Calculated properties

Formula & Symmetry & Method & Result \\
\hline
ScMg$_3$Zr$_2$ intermetallic & C2/m, #12 & DFT-r2SCAN & colour CIELAB (L*) 82; colour CIELAB (a*) 0.00; colour CIELAB (b*) 2; colour CIELAB (C*) 2 \\
CaYSn$_2$ intermetallic & Pmc2$_1$, #26 & DFT-r2SCAN & states at the Fermi level per eV per atom of its element (Ca 3d) 0.53; states at the Fermi level per eV per atom of its element (Y 4d) 1.11; states at the Fermi level per eV per atom of its element (Sn 5s) 0.023; states at the Fermi level per eV per atom of its element (Sn 5p) 0.36 \\